Calculated properties

[r2SCAN+rVV10] Li2VF6 in R-3, No. 148 (remark: the magnetic order is undecided): maximum local magnetic moment = 0.78 μ_B, net magnetization = 0.12 T, FM stabilisation energy against the most favourable competing order = 0.0 meV per magnetic atom
[SCAN] Be2Si2C3 in P-4m2, No. 115: crystal density = 2.99 g/cc
[r²SCAN] MgSc2Se4 in P6122: crystal density = 4.38 g/cc, E_compound − E_competing phases = 64 meV/atom, cohesive energy Ec = 4.61 eV atom⁻¹
[r2SCAN, against HSE06's band edges] La4Mg3O9 in Cmc2_1, No. 36, strontium substitutional on lanthanum: EA − EV = 0.85 eV, distance of the deepest charge transition level from the closer band edge = 0.85 eV
[r²SCAN] Tm2YSiO5N in Cmc2_1, No. 36: E_f = -3.42 eV atom⁻¹
[r²SCAN] TiTa6V12WS38 in P3, No. 143: incompressibility = 43 GPa
[RPBE] (010) NaYSiO4 surface in Pnma, No. 62: ΔE_H (RPBE) = 1.06 eV
[HSE] Li2CuAlSiS5 in P1: computed smallest direct gap = 2.22 eV, crystal density = 2.56 g/cc, E_compound − E_competing phases = 33 meV/atom
[r2SCAN+rVV10] Na3Bi2SbSe6 in C2/m, No. 12: net spin moment = 0.00 μ_B/atom
[r²SCAN] ZrSi in Cmcm, No. 63: shear modulus G = 56 GPa, elastic modulus (E) = 147 GPa
[r2SCAN+U] Cu3GeTa3O11 in R-3c: E_compound − E_competing phases = 19 meV/atom
[r2SCAN+rVV10] Na2Sc4S5 in P-3m1: incompressibility = 49 GPa
[GGA-PBEsol] orthorhombic LaYO3 in Pnma, No. 62: crystal density = 6.13 g/cc, E_compound − E_competing phases = 25 meV/atom
[r2SCAN+rVV10] Cs2SnSeS2 in C2/m, No. 12: incompressibility = 17 GPa
[r²SCAN] Ni2Pd2Pt in R-3m: shear modulus G = 83 GPa, elastic modulus (E) = 218 GPa
[HSE] AuSb16F47 in Cm, No. 8: bandgap calculated with spin–orbit coupling (SOC) = 3.17 eV
[r²SCAN] Pr2NiO4 in I4/mmm (remark: 4f moments left out): net spin moment = 0.00 μ_B/atom
[r2SCAN+rVV10] Nb2InC MAX phase: computed E_gap = 0.00 eV; vs lab value: band gap = 0 eV (a metal, no gap)
[r2SCAN+rVV10] NaLiCd2Al2F12 in P321, No. 150: average volume per atom = 11.9 Å3/atom
[r²SCAN] Ca2GdO3 in P-3m1, No. 164: incompressibility = 129 GPa
[r²SCAN] Rh2ZnGe in Fm-3m, No. 225: computed E_gap = 0.00 eV
[HSE] VSbO4 in I4_1/amd, No. 141: computed smallest direct gap = 2.41 eV, bandgap calculated with spin–orbit coupling (SOC) = 2.38 eV
[r²SCAN] Zr2SiAsSe2 in Pmmm, (001) surface: E_surf = 0.58 J/m2
[GGA-PBEsol] (0001) Li2Ta2Mo3Si2N10 surface in R3m, No. 160: work function φ = 5.77 eV
[r²SCAN] (2-1-13) Ni4Ga3Si surface in R3, No. 146, NSP calculation: E_surf = 1.61 J/m2
[r²SCAN] Zr2Pb in P63/mmc, (10-10) surface: work function φ = 3.61 eV
[r²SCAN] LiGdAg3Ir3(SO4)8 in P-1, No. 2: E_f = -1.34 eV atom⁻¹
[r2SCAN+rVV10] CsNdSe2 in R-3m, No. 166: incompressibility = 38 GPa
[r²SCAN] Ba15Ca8Mo8O48 in F-43m, No. 216: crystal density = 5.50 g/cc, cohesive energy Ec = 5.76 eV atom⁻¹, N(EF) = 0.326 per eV per atom
[r²SCAN] Cr2GeO6 in P42/mnm, (101) surface: E_surf = 1.29 J/m2
[G0W0@r2SCAN, with spin-orbit coupling where it matters, averaged at 300 K] Mg3BeAl4Si4C9 in Cmcm, start: r²SCAN, carriers: electrons: average electron effective mass me* from G0W0 = 0.31 m₀
[GGA-PBEsol] SrSc2O4 in Fd-3m, No. 227: shear modulus G = 40 GPa, elastic modulus (E) = 109 GPa